[r²SCAN+rVV10] tetragonal P42/nmc ZrO₂ with Bi substituting 12.5% of the cation sites and charge-compensating vacancies on 3.12% of the O sites, 0 GPa, Zr₂₈Bi₄O₆₂ quasirandom supercell, single configuration (remark: the tetragonal cell is distorted, and is tetragonal only on average): mean Born effective charge of Bi = 4.61 e, mean Born effective charge of Zr = 5.47 e, mean Born effective charge of O = -2.77 e
[r²SCAN+rVV10] monoclinic (P21/c) Hf0.5Zr0.5O2 with Bi on 12.5% of the cation sites and compensating vacancies on 3.12% of the O sites, stress-free, one quasi-random Hf14Zr14Bi4O62 cell: mean Born effective charge of Bi = 4.42 e, mean Born effective charge of Hf = 5.21 e, mean Born effective charge of Zr = 5.31 e, mean Born effective charge of O = -2.66 e